First-principles data

In3YAl2N6 [Cm]
functional: PET-OMAD-S (machine-learned potential)
mean atomic volume: 14.1 Å3/atom

ordered Zr<sub>0.5</sub>Hf<sub>0.5</sub>O<sub>2</sub> [P-4m2], -1% biaxial strain in the (001) plane
functional: GGA-PBEsol
mean atomic volume: 10.8 Å3/atom